Simulation summary

Rb3CeY2O6 in C2/m
functional: r2SCAN+U shifted to the HSE06 gap
refractive index at 589 nm (perpendicular to the ab plane): 1.82
refractive index at 589 nm (along b): 1.88
refractive index at 589 nm (along a): 1.88

Ba3Po2Se in No. 164
functional: r2SCAN+rVV10
calculated least direct gap with spin-orbit coupling: 1.57 eV

RbNp2S4 in P2/m
functional: r2SCAN+rVV10
formation energy: -1.89 eV/atom

BiSb3Te6 in No. 11
functional: r2SCAN+rVV10
electron mass (along b): 0.22 m_e
electron mass (at 8° from [101]): 0.30 m_e
electron mass (at 12° from [10−1]): 0.54 m_e

Li2MnNpCl8 in No. 10
functional: r2SCAN+U
electrons per atom (filled shells, Mn 3d): 5.2
band centre from the valence band top (filled shells, Mn 3d): -2.76 eV
electrons per atom (filled shells, Np 6d): 2.1
electrons per atom (filled shells, Np 5f): 3.8
band centre from the valence band top (filled shells, Np 5f): -1.48 eV
electrons per atom (filled shells, Cl 3p): 5.5

tetragonal SrZrO3 in I4/mcm
functional: r²SCAN
electron effective mass: 0.70 m_e

Co2NiPd8 in No. 12
functional: r²SCAN
states at the Fermi level per eV per atom of its element (Co 3d): 0.75
states at the Fermi level per eV per atom of its element (Ni 3d): 1.33
states at the Fermi level per eV per atom of its element (Pd 4d): 0.49

Ba3Ca2(PO4)3F in No. 176
functional: r2SCAN shifted to the HSE06 gap
refractive index at 589 nm (across c): 1.68
refractive index at 589 nm (along c): 1.69

Rb2CaInBr5 in No. 36
functional: r2SCAN+rVV10
mean Bader charge (Rb): 0.85 e
mean Bader charge (Ca): 1.56 e
mean Bader charge (In): 0.69 e
mean Bader charge (Br): -0.79 e

Sr2LaAg2 in No. 127
functional: r²SCAN
elastic constant (C11): 50.1 GPa
elastic constant (C12): 25.3 GPa
elastic constant (C13): 25.0 GPa
elastic constant (C33): 39.5 GPa
elastic constant (C44): 14.9 GPa
elastic constant (C66): 14.5 GPa

Sr2CePaN4 in P2/m
functional: r²SCAN
volume: 17.2 Å³/atom

Nb3Mn in No. 63
functional: r²SCAN
field gradient Vzz (Mn): -0.67 ×10²¹ V/m²
field gradient's asymmetry (Mn): 0.62
quadrupole coupling size (Mn): 5.35 MHz
highest NQR line (Mn): 1.51 MHz

CuAg12In3 in No. 123
functional: r²SCAN
nearest neighbours (Ag–Ag): 2.80 Å
nearest neighbours (Cu–Ag): 2.80 Å
nearest neighbours (Ag–In): 2.95 Å

SrO2 in C2/c
functional: r²SCAN
electron effective mass: 0.98 m_e

K4TlBr5 in Immm
functional: r2SCAN+rVV10
hole mass (along b): 0.32 m_e
hole mass (along a): 12 m_e

CsTa2(P3O10)(PO4)2 in P-1
functional: HSE
calculated least direct gap: 4.64 eV
calculated band gap with spin-orbit coupling: 4.56 eV
calculated least direct gap with spin-orbit coupling: 4.56 eV